## Hf5C4O in #166
MACE-MPA-0 (machine-learned potential) results
B_0: 244 GPa